PET-OMAD-S (machine-learned potential) gives Na3SbS3 [R3c] a B_0 of 26 GPa.
PBEsol gives Zn2HgTe3 [P63mc] (remark: doubtful: the gap is so narrow that the bands may be inverted) an electron band mass of 0.03 m_e.
PET-OMat-S (machine-learned potential) gives tetragonal SiS2 (-1.5% biaxial strain in the (001) plane) a strain energy of 0.734 meV per atom and an avg. in-plane stress (+ = tension) of -0.324 GPa.
PBE predicts that ordered Nb0.5Ta0.5Si2 [F222] has an average DOS within approximately ±0.2 eV of the Fermi level of 0.308 states/eV per atom.